Computed values

[r²SCAN-D4//ωB97X-D3(BJ)] gas-phase dissociative ionization e⁻ + Mo(EtCp)(CO) → Mo(CO) + EtCp⁺ + 2 e⁻ (remark: not checked against measurements; a ground state's spin is unsure): E_th (thermochemical, 0 K) = 11.58 eV
[RPBE on r²SCAN+rVV10 geometries] single palladium adatom on suspended monolayer HfS₂ (1T polytype) without defects (remark: the same calculation in r2SCAN+rVV10 missed its lab check; may not be converged): transition-state energy relative to the isolated atom, for passage through the sheet = 0.23 eV
[DFT-r2SCAN] oxygen vacancy near the a-HfO₂/a-InGaZnO₄ interface, 6.7 Å into the amorphous InGaZnO4 from interface 2, total charge 0, reaction: the O vacancy + H2 → 2 H on its cations (remark: one path at one site in one model; may include a change elsewhere in the stack; not checked against measurements): transition-state energy relative to the isolated neutral site and gas-phase H₂ = 1.45 eV
[DFT-r2SCAN] amorphous In-Ga oxide (In:Ga = 3:1), In atom (bonded to 5 O; 2.68 Å from the defect) at interstitial H (charge +1; as a hydroxyl; nearest metals In at 2.5 Å, In at 2.7 Å, In at 2.7 Å, Ga at 2.8 Å and Ga at 2.9 Å) (remark: not checked against measurements; a learned potential made the glass; includes a lasting rearrangement of the glass; without the cell's charged background, about 0.2 eV higher per unit of positive charge; with the core hole its sign may differ): In 1s XPS binding energy shift (initial-state approximation) referenced to the mean of all In sites in the defect-free film = 0.32 eV, initial-state In 1s core-level shift (CLS) from the same atom's binding energy in the pristine structure = 0.20 eV
[rev-vdW-DF2] coherent epitaxial Ru film on Rh(100) (remark: the same calculation in r2SCAN+rVV10 missed its lab check on wetting): film growth energy per atom for ML 1 with unstrained bulk metal as the reference (negative sign = wetting) = 0.46 eV, layer 2 addition energy per atom, relative to the equilibrium bulk metal = -0.02 eV, layer 3 addition energy per atom, relative to the equilibrium bulk metal = 0.16 eV, first-monolayer wetting energy per unit area relative to the bulk metal (negative = wetting) = 1.01 J m⁻², −E_ads per atom for the first monolayer, relative to free atoms (positive = bound) = 6.70 eV, energy per film atom to move the first monolayer from on top of the substrate to just below its top layer = -0.50 eV
[transition-state theory on HSE06-D3(BJ)//r²SCAN+rVV10] non-crystalline Si₃N₄ with 4.3 surface NH₂ and 4.3 surface NH per square nanometer, reaction [C11H19O2]* + Ru(EtCp)2 → EtCp* + [C11H19O2]Ru(EtCp) (Ru(EtCp)2 = bis(ethylcyclopentadienyl)ruthenium) at a full inhibitor layer of 2,2,6,6-tetramethyl-3,5-heptanedione (enol) (bound by Hthd + NH2* → C11H19O2* + NH3; 1.7 per nm²), 1.16 nm² periodic slab, gas held at 10 Pa (remark: not checked against measurements; from a constrained structure, not a true saddle; its edge-sharing tetrahedra may be unusually reactive; one patch of a glass that a learned potential made; the final products' energy is unknown; the slab has a lower form; with estimated vibrations): log10 of the site-normalized net reaction rate in s⁻¹ at 150 °C, with competing channels neglected = -122.4, log10 of the site-normalized net reaction rate in s⁻¹ at 250 °C, with competing channels neglected = -99.3, log10 of the site-normalized net reaction rate in s⁻¹ at 350 °C, with competing channels neglected = -83.6
[HSE06 + Boltzmann transport with a constant mean free path] YRu₃B₂ in P6/mmm, at the r2SCAN equilibrium geometry (remark: not checked against measurements): transverse Lorentz-force magnetoresistance Δρ/ρ (mean over three axes, B × MFP = 100 T nm) = 0.98 %, transverse Lorentz-force magnetoresistance Δρ/ρ (mean over three axes, B × MFP = 1000 T nm) = 30 %, three-axis-averaged longitudinal orbital magnetoresistance at Bλ = 100 T·nm = 0.43 %, three-axis-averaged longitudinal orbital magnetoresistance at Bλ = 1000 T·nm = 13 %
[ωB97X-D3(BJ)] gaseous RhCl(PF3)2: dipole moment μ = 2.99 D
[r²SCAN-D4//ωB97X-D3(BJ)] gaseous FeCpCl(CO)⁺, quartet, cation of: carbonylchloro(cyclopentadienyl)iron: electronic energy of the doublet relative to the quartet = 0.18 eV, relative electronic energy of the sextet (quartet = 0) = 0.83 eV
[DFT-r2SCAN] magnesium-doped tetragonal HfO₂ (space group P42/nmc) with Mg on 3.12% of its cation sites and compensating vacancies on 1.56% of its O sites, epitaxially strained to the (111) plane of the polar phase at +1% biaxial strain, in its own lowest-energy orientation, single Hf₃₁MgO₆₃ SQS (remark: not checked against measurements; the tetragonal cell is distorted, and is tetragonal only on average): shortest edge length of the pseudo-cubic unit cell = 5.078 angstrom, intermediate pseudo-cubic cell parameter = 5.090 angstrom, longest pseudocubic lattice constant = 5.213 angstrom
[scalar-relativistic r²SCAN] an isolated pair of neutral Ne and Ru atoms, lowest electronic state found, spin-unrestricted: ⟨S²⟩(R = 1.8 Å) = 6.00, ⟨S²⟩(R = 2 Å) = 6.00, ⟨S²⟩(R = 2.2 Å) = 6.00, ⟨S²⟩(R = 2.4 Å) = 6.00, ⟨S²⟩(R = 2.6 Å) = 6.00, ⟨S²⟩(R = 2.8 Å) = 6.00
[DD-PBE0 on HSE06 geometries] ferroelectric orthorhombic HfO₂, substitutional C on the O site, charge -1, spin 1/2, on the O site with 4 Hf at a mean 2.18 Å, about C1 symmetry, nucleus: Hf with 6 O at 2.09 to 2.31 Å and 1 C at 2.21 Å, 2.21 Å from the atom with the most spin (remark: the electron may be partly the host's own; the isotropic part lacks core polarization): ¹⁷⁷Hf isotropic hyperfine parameter a_iso = 81.1 MHz, ¹⁷⁷Hf dipolar HFC A_dip (A∥ = A_iso + 2A_dip) = 11.5 MHz